- WIr2In (P4/mmm), (110)-oriented surface, 16.1-Å-thick slab: HSE12 vacuum work function 4.67 eV